DFT results

## Ti3Pb2S2 in R-3m, #166
SevenNet-0 (machine-learned potential) results
min. optical phonon freq. at Γ (imag. as negative): 60.42 cm^-1

## rutile SnO2 in P4_2/mnm, #136, ε_biax = -2% in the (110) plane
SevenNet-0 (machine-learned potential) results
min. optical phonon freq. at Γ (imag. as negative): 83.84 cm^-1

## NiAs-type PtSn
DFT (r2SCAN) results
min. optical phonon freq. at Γ (imag. as negative): 74.21 cm^-1

## Ti3NbN4 in Pm-3m, #221
DFT-PBE results
min. optical phonon freq. at Γ (imag. as negative): 189.4 cm^-1

## hexagonal close-packed Lu
DFT (r2SCAN) results
remark: doubtful: the pseudopotential, basis or grid may have caused an error
min. optical phonon freq. at Γ (imag. as negative): 72.62 cm^-1

## WMo in Cmmm, #65, ε_biax = +4.5% in the (010) plane
CHGNet 0.3.0 (machine-learned potential) results
min. optical phonon freq. at Γ (imag. as negative): 45.72 cm^-1

## BaSrZr2O6 in R3m
rigid-ion Morse (force field) results
remark: doubtful
min. optical phonon freq. at Γ (imag. as negative): -68.02 cm^-1

## trigonal Te, ε_biax = +1.6% in the (0001) plane
PBEsol+D3(BJ) results
min. optical phonon freq. at Γ (imag. as negative): 81.97 cm^-1